We ran DFT (r2SCAN) on HfTa₂ [P6₃/mmc, #194] and found that its formation energy is 0.1 eV per atom.
We ran DFT (r2SCAN) on MgCu₄In [F4̄3m, #216] and found that its formation energy is -0.1 eV per atom.
We ran r2SCAN+rVV10 on Ag3SbTe3 [R3c] and found that its formation energy is 0.0 eV per atom.
When Y₂PtSi [Amm2, #38] is calculated with DFT (r2SCAN), the formation energy is -1.1 eV per atom.
We ran r2SCANh on Ga₂GeTe [I4̄2d, #122] and found that its formation energy is -0.3 eV per atom.
When Y2HfN3 [P-3m1] is calculated with DFT (r2SCAN), the formation energy is -2.0 eV per atom.
When α-Zn₃V₂O₈ is calculated with hybrid DFT (HSE06), the formation energy is -2.0 eV per atom.
We ran r2SCAN+rVV10 on SrIn2As2 [P63/mmc] and found that its formation energy is -0.8 eV per atom.
We ran DFT (r2SCAN) on Sc₄CP₂ [Pbam, #55] and found that its formation energy is -1.2 eV per atom.
We ran DFT (r2SCAN) on Rb3O [P63/mcm] and found that its formation energy is -0.8 eV per atom.
We ran hybrid DFT (HSE06) on BeAl₂S₄ [I4̄, #82] and found that its formation energy is -1.2 eV per atom.
We ran hybrid DFT (HSE06) on LuInO3 [Ibca] and found that its formation energy is -2.6 eV per atom.
We ran hybrid DFT (HSE06) on rock-salt BaTe [Fm3̄m, #225] and found that its formation energy is -2.1 eV per atom. When it is measured, the formation enthalpy is -269.6 kJ/mol.
We ran DFT (r2SCAN) on NdIrGe [Pnma, #62] and found that its formation energy is -0.9 eV per atom.
We ran DFT (r2SCAN) on Zr₅Rh₂In₄ [Pbam, #55] and found that its formation energy is -0.6 eV per atom.
When NaPrO₂ [I4₁/amd, #141] is calculated with DFT (r2SCAN), the formation energy is -2.8 eV per atom.